[r2SCAN meta-GGA] potassium bismuth oxide K3Bi5O12 [#107]: magnetic moment = 0.00 μB per atom
[HSE06 hybrid DFT] cesium gold carbide Cs3AuC4 [#139]: magnetic moment = 0.00 μB per atom
[GGA-PBE] Na5Hg3 intermetallic [#12]: magnetic moment = 0.00 μB per atom
[r2SCAN meta-GGA] LiPtSn4 [I4/mcm]: magnetic moment = 0.00 μB per atom
[r2SCAN+rVV10] CdP8Te [Pc]: magnetic moment = 0.00 μB per atom
[r2SCAN meta-GGA] barium cobalt nitride BaCoN [#131]: magnetic moment = 0.00 μB per atom
[r2SCAN+rVV10] rubidium thallium gold iodide RbTlAu2I4 [#10]: magnetic moment = 0.00 μB per atom
[GGA-PBE] lanthanum nickel telluride La5Ni2Te2 [#63]: magnetic moment = 0.00 μB per atom
[r2SCAN meta-GGA] vanadium molybdenum arsenide VMoAs2 [#194]: magnetic moment = 0.00 μB per atom
[r2SCAN meta-GGA] K2NaAl(BO3)2 [P-3m1]: magnetic moment = 0.00 μB per atom
[GGA-PBE] lutetium vanadium germanide LuVGe [#139]: magnetic moment = 0.09 μB per atom
[GGA-PBE] silver ruthenium fluoride AgRuF8 [#129]: magnetic moment = 0.22 μB per atom